We ran DFT-PBEsol on orthorhombic RbAgH2I4 in I222 and found that its bulk modulus is 11 GPa.
When orthorhombic HfNbMo2C4 in Cmmm is calculated with DFT-PBEsol, the bulk modulus is 319 GPa.
When monoclinic Cs2AgAuCd2Se4 in C2/m is calculated with DFT-PBEsol, the bulk modulus is 20 GPa.
We ran MACE-MPA-0 (machine-learned potential) on cubic MgPd2 in Fd-3m and found that its bulk modulus is 108 GPa.
We ran PET-OMAD-S (machine-learned potential) on orthorhombic ZrNb3CN3 in Amm2 and found that its bulk modulus is 266 GPa.
When rhombohedral MgSiS3 in R-3 is calculated with PET-OMat-S+D3(BJ) (machine-learned potential), the bulk modulus is 87 GPa.
When InGa3Al2P6 in Pmm2 is calculated with GFN1-xTB (tight binding), the bulk modulus is 71 GPa.
When cubic Rb2AuBr in Fm-3m is calculated with vdW-DF3-opt2, the bulk modulus is 17 GPa.
We ran PET-OMat-S (machine-learned potential) on trigonal Y3ScC2Se2 in P3m1 and found that its bulk modulus is 100 GPa.
We ran DFT-PBEsol on EuLaZn3In in P3m1 and found that its bulk modulus is 41 GPa.
We ran DFT-PBEsol on rhombohedral In2Ga3Al2As7 in R3m and found that its bulk modulus is 65 GPa.
We ran rVV10 on triclinic Sn2PtSe3S3 in P1 and found that its bulk modulus is 37 GPa.
We ran DFT-PBEsol on triclinic CsSeO4 in P-1 and found that its bulk modulus is 10 GPa.
We ran MACE-MPA-0 (machine-learned potential) on tetragonal CuAl3As2S2 in P-4m2 and found that its bulk modulus is 76 GPa.
We ran HSEsol on TiAu4Al in Cmmm and found that its bulk modulus is 179 GPa.
When tetragonal Ba2TiS2Te2 in I4/mmm is calculated with SevenNet-l3i5 (machine-learned potential), the bulk modulus is 31 GPa.
We ran rVV10 on Hf2TiSe4S2 in P-1 and found that its bulk modulus is 37 GPa.
When monoclinic Li3SbSeS3 in Cm is calculated with DFT-PBEsol, the bulk modulus is 30 GPa.
When tetragonal Be5Se2Te3 in I-4m2 is calculated with GFN1-xTB (tight binding), the bulk modulus is 86 GPa.
When hexagonal Hf4InAl in P-6m2 is calculated with DFT-PBEsol, the bulk modulus is 118 GPa.
We ran hybrid DFT (HSE06) on Ti2NbAl5 in Pmmm and found that its bulk modulus is 127 GPa.
We ran MACE-MPA-0 (machine-learned potential) on BaCdS2O8 in R-3 and found that its bulk modulus is 45 GPa.
When ScInN2 in Pmmn is calculated with PET-OMat-S (machine-learned potential), the bulk modulus is 177 GPa.
We ran PET-OMAD-S (machine-learned potential) on Zr2RuAl3 in R-3m and found that its bulk modulus is 129 GPa.
When Li2CdSiSe2Te2 in Fmm2 is calculated with PET-MAD-S 1.6+D3(BJ) (machine-learned potential), the bulk modulus is 34 GPa.
We ran DFT (r2SCAN) on orthorhombic WMo2Si6 in C222 and found that its bulk modulus is 227 GPa.
When CrNi3Zn2 in P4/mmm is calculated with DFT-PBEsol, the bulk modulus is 197 GPa.
We ran DFT-PBEsol on monoclinic ScGaAl2N4 in P2/m and found that its bulk modulus is 237 GPa.
When Ba2Sr2O3 in Cmm2 is calculated with MACE-MPA-0+D3(BJ) (machine-learned potential), the bulk modulus is 28 GPa.
We ran PET-OMat-S (machine-learned potential) on tetragonal Ru3Al5 in P4mm and found that its bulk modulus is 126 GPa.
When tetragonal Mg3BN3 in P4/mmm is calculated with optB88-vdW, the bulk modulus is 111 GPa.
We ran PET-OMat-S (machine-learned potential) on orthorhombic CaBi2S4 in Cmcm and found that its bulk modulus is 56 GPa.